DFT results

tetragonal RuFeMn$_4$Ti$_6$ [I4/mmm, no. 139]
functional: r²SCAN
remark: doubtful
net magnetic moment: 0.29 μB per atom

tetragonal NiCrBaAs$_2$ [I$\bar{4}$m2, no. 119], +3.6% biaxial strain in the (100) plane
functional: HSE
remark: doubtful
net magnetic moment: 0.40 μB per atom

CaOsRuO6 [P312], on the lattice of SrOsRuO6
functional: TASK
remark: doubtful
net magnetic moment: 0.00 μB per atom

monoclinic CuCrSe$_4$ [P2/m, no. 10], on the lattice of CrAuSe4
functional: LDA
net magnetic moment: 0.00 μB per atom

Ca2FeO3 [Immm], on the lattice of Sr2FeO3
functional: r²SCAN
net magnetic moment: 0.67 μB per atom

tetragonal Mn$_2$Sr$_2$OTe$_2$F$_2$ [I4/mmm, no. 139], -0.5% uniaxial strain along [110]
functional: r²SCAN+rVV10
net magnetic moment: 0.00 μB per atom

tetragonal SnRh$_2$Cr [I4/mmm, no. 139]
functional: TM
net magnetic moment: 0.00 μB per atom

cubic In$_2$Ni [Fm$\bar{3}$m, no. 225], on the lattice of AuIn2
functional: HSE
net magnetic moment: 0.08 μB per atom

VGaF6 [R-3]
functional: GGA-PBEsol
net magnetic moment: 0.25 μB per atom

tetragonal CuAlTi$_2$ [P4/mmm, no. 123], on the lattice of Ti2AlAg
functional: LDA
net magnetic moment: 0.00 μB per atom

orthorhombic FeMn$_2$Ru$_6$Nb$_3$ [Immm, no. 71]
functional: r²SCAN
net magnetic moment: 1.12 μB per atom

Mn2FeZn [P4/mmm]
functional: optB88-vdW
net magnetic moment: 1.47 μB per atom

B19 TiAu [Pmma], +1% biaxial strain in the (001) plane
functional: HSE
net magnetic moment: 0.66 μB per atom

gamma-Ni$_2$SiO$_4$, -1.6% biaxial strain in the (110) plane
functional: HSE
net magnetic moment: 0.57 μB per atom

tetragonal PdNiPt$_4$Cr$_2$ [I4/mmm, no. 139]
functional: r²SCAN
net magnetic moment: 0.92 μB per atom

cubic Fe$_3$Ge [Pm$\bar{3}$m, no. 221]
functional: N12-SX
net magnetic moment: 1.83 μB per atom
experiment: saturation moment per atom 1.65 μB (cubic L1_2 (ε1), 0 K)

tetragonal Bi$_2$TmO$_4$Br [P4/mmm, no. 123], -0.75% biaxial strain in the (001) plane
functional: PBEsol+U
remark: doubtful: the run may have ended in a false, metastable or unconverged electronic or spin state
net magnetic moment: 0.25 μB per atom

orthorhombic Pd$_2$AuNi$_5$ [Cmmm, no. 65]
functional: vdW-DF-cx
net magnetic moment: 0.47 μB per atom

orthorhombic Ni$_4$Fe [Immm, no. 71]
functional: GGA-PBEsol
net magnetic moment: 1.02 μB per atom
experiment: Fe0.2Ni0.8 (alloy, Fm-3m): saturation moment per atom 1.04 μB

kesterite SnNiCu$_2$S$_4$
functional: TASK
net magnetic moment: 0.25 μB per atom

tetragonal PdNiCo$_4$Sc$_6$ [I4/mmm, no. 139]
functional: r²SCAN+rVV10
net magnetic moment: 0.15 μB per atom

Heusler SnRu$_2$Mn
functional: GGA-PBEsol
remark: not the ground state
net magnetic moment: 0.77 μB per atom

tetragonal GaNi$_2$Co [P4/mmm, no. 123]
functional: TM
net magnetic moment: 0.52 μB per atom

cubic Co$_3$TaS$_4$ [P$\bar{4}$3m, no. 215]
functional: HSE
remark: not the ground state
net magnetic moment: 0.75 μB per atom